Hf2Ni9As (P4/mmm), Bi_{As}, site fraction 1/4 / PBEsol / substitution energy E_sub: 1.48 eV
Sb2Se2Te (R-3m), Al_{Sb}, site fraction 1/26 / PBEsol (remark: doubtful: it includes the strain energy of another functional's geometry) / substitution energy E_sub: -0.83 eV
1T-silicon ditelluride, As_{Te}, site fraction 1/36 / r²SCAN+rVV10 (remark: doubtful: it includes the strain energy of another functional's geometry) / substitution energy E_sub: 0.60 eV
PtAg3 (Pm-3m), Au substituting for Ag, 1 in 24 / HSE06 / substitution energy E_sub: -0.09 eV
zinc-blende gallium(III) arsenide, In_{Ga}, site fraction 1/27 / LDA (remark: doubtful: it includes the strain energy of another functional's geometry) / substitution energy E_sub: 0.36 eV
Ca2LaAlN (P2/m), Fe substituting for Al, 1 in 6 / r2SCAN / substitution energy E_sub: 2.18 eV
ordered Sc0.25In0.25Ga0.5N (C2/m), Cd_{Ga}, site fraction 1/8 / r2SCAN / substitution energy E_sub: 2.72 eV
ordered In0.2Ga0.4Al0.4Sb (Cm), Si_{Ga} (site 1 of 2), site fraction 1/6 / r²SCAN+rVV10 (remark: doubtful) / substitution energy E_sub: 1.46 eV
Ga2AlB2P5 (Cm), Sn_{Ga} (site 2 of 2), site fraction 1/10 / r2SCAN / substitution energy E_sub: 2.24 eV
Rb2Cu2TiS4 (P42/mcm), Sb_{Ti}, site fraction 1/4 / PBEsol / substitution energy E_sub: 5.51 eV
ordered Rb1.5K0.5AuSb (Pm), Cs_{Rb} (site 1 of 3), site fraction 1/12 / HSE06 / substitution energy E_sub: 0.00 eV
HfNb2Mo (P4/mmm), Pb substituting for Nb, 1 in 16 / HSE06 / substitution energy E_sub: 0.48 eV
AgSnBi (F-43m), Mg_{Ag}, site fraction 1/8 / PET-OMat-S (machine-learned potential) / substitution energy E_sub: -0.25 eV
ordered GaP0.875As0.125 (Fmm2), Se_{P} (site 3 of 3), site fraction 1/14 / PBEsol (remark: doubtful) / substitution energy E_sub: 0.64 eV
HfMoCN (P31m), Bi_{Mo} (3-fold site), site fraction 1/9 / BEEF-vdW (remark: doubtful: it includes the strain energy of another functional's geometry) / substitution energy E_sub: 2.36 eV
LuWO4Cl (P-1), Te_{Cl}, site fraction 1/4 / r2SCAN (remark: doubtful: it includes the strain energy of another functional's geometry) / substitution energy E_sub: 3.38 eV